Calculated properties

Crystal	Space group	Case	Theory	Remark	Result
c-Si	-	pair made of Co in an interstitial position and a substitutional Zn atom, net spin 0 μB at charge +1 and 1 μB at charge 0	HISS	may be a broken-symmetry spin state; the spin is unsure; such values missed their lab check	E_em for electron capture at q = +1 (vertical, if radiative) 1.08 eV; vertical optical ionization energy, electron to the conduction band, initial charge state 0 1.37 eV; vertical optical emission energy, defect to valence band, charge 0 before capture 0.05 eV; E_abs for hole photoemission to the valence band from q = +1 (vertical) 0.35 eV
alpha-quartz SiO2	P3221	S on O's site next to Zr on Si's site, net spin 0 μB at charge +2 and 1 μB at charge +1, in a metastable form at charge +1	HSE	it has rearranged away from the named sites; a lower electronic state was found; such energies were too low in their lab check	E_em for electron capture at q = +2 (vertical, if radiative) 2.66 eV; E_abs for hole photoemission to the valence band from q = +2 (vertical) 5.16 eV
hexagonal La2O3	P-3m1	Ni on La's site, net spin 2 μB at charge -1 and 1 μB at charge -2, in a metastable form at charge -1	HSE	it has rearranged away from the named sites; the host also self-traps holes; such energies were too low in their lab check	vertical optical emission energy, defect to valence band, charge -2 before capture 2.09 eV; E_abs for hole photoemission to the valence band from q = -1 (vertical) 4.46 eV
zinc-blende GaAs	-	Pd at the Ga position, net spin 2 μB at charge -1 and 1 μB at charge -2	HSE	the spin is unsure; such energies were too low in their lab check	E_em for electron capture at q = -1 (vertical, if radiative) 0.11 eV; vertical optical ionization energy, electron to the conduction band, initial charge state -2 0.42 eV; vertical optical emission energy, defect to valence band, charge -2 before capture 0.93 eV; E_abs for hole photoemission to the valence band from q = -1 (vertical) 1.24 eV
zinc-blende InP	F4̄3m	As at the In position, net spin 0 μB at charge +2 and 1 μB at charge +1	DD-r²SCAN	such values missed their lab check	E_em for electron capture at q = +2 (vertical, if radiative) 0.61 eV; vertical optical ionization energy, electron to the conduction band, initial charge state +1 1.15 eV; vertical optical emission energy, defect to valence band, charge +1 before capture 0.33 eV; E_abs for hole photoemission to the valence band from q = +2 (vertical) 0.87 eV
bixbyite Y₂O₃	-	N at the O position, net spin 1 μB at charge 0 and 0 μB at charge -1	HSE	such energies were too low in their lab check	E_em for electron capture at q = 0 (vertical, if radiative) 2.13 eV; vertical optical ionization energy, electron to the conduction band, initial charge state -1 4.29 eV
monoclinic Ga₂O₃	-	pair made of the Ga vacancy and F at the O position, on the Ga site with 4 O neighbours at a mean 1.84 Å and the O site with 3 Ga neighbours at a mean 1.91 Å, net spin 1 μB at charge -1 and 0 μB at charge -2, in a metastable form at charge -2	DD-r²SCAN	such values missed their lab check	E_em for electron capture at q = -1 (vertical, if radiative) 1.08 eV; vertical optical ionization energy, electron to the conduction band, initial charge state -2 3.80 eV
zinc-blende SiGe	F-43m	Ag on Si's site, an ordered alloy, net spin 2 μB at charge +1 and 1 μB at charge 0	HSE	the spin is unsure; such energies were too low in their lab check	E_em for electron capture at q = +1 (vertical, if radiative) 0.86 eV; vertical optical ionization energy, electron to the conduction band, initial charge state 0 0.96 eV; vertical optical emission energy, defect to valence band, charge 0 before capture 0.13 eV; E_abs for hole photoemission to the valence band from q = +1 (vertical) 0.23 eV
B1 N1	F4̄3m	H in an interstitial position, net spin 0 μB at charge +1 and 1 μB at charge 0	HSE	such energies were too low in their lab check	E_em for electron capture at q = +1 (vertical, if radiative) 0.89 eV; vertical optical ionization energy, electron to the conduction band, initial charge state 0 2.63 eV; vertical optical emission energy, defect to valence band, charge 0 before capture 3.16 eV; E_abs for hole photoemission to the valence band from q = +1 (vertical) 4.90 eV
Ga1 In1 O4 Zn1	P2/m	pair made of Sn at the In position and N at the O position, with its cations ordered, on the In site with 6 O neighbours at a mean 2.19 Å and the O site with 1 Ga + 3 In neighbours at a mean 2.15 Å, net spin 1 μB at charge +1 and 0 μB at charge 0	HSE	the pair isn't bound at some charges; such energies were too low in their lab check	E_em for electron capture at q = +1 (vertical, if radiative) 0.96 eV; vertical optical ionization energy, electron to the conduction band, initial charge state 0 3.00 eV; E_abs for hole photoemission to the valence band from q = +1 (vertical) 2.06 eV
rutile TiO2	P42/mnm	Co on Ti's site, net spin 2 μB at charge +1 and 1 μB at charge 0	DD-r²SCAN	one charge is never the lowest (negative U); the same atoms are lower as another defect; depends on the cell's size; such values missed their lab check	E_em for electron capture at q = +1 (vertical, if radiative) 1.83 eV
Hf1 O4 Zr1	Pc	Ge at the Hf position, net spin 0 μB at charge 0 and 1 μB at charge -1	DD-r²SCAN	one charge is never the lowest (negative U); the host also self-traps holes; such values missed their lab check	vertical optical emission energy, defect to valence band, charge -1 before capture 2.58 eV